Computed values

Pd6Ag5Sb (Pmmm), (113) surface by RPBE → Ead of O using RPBE 1.81 eV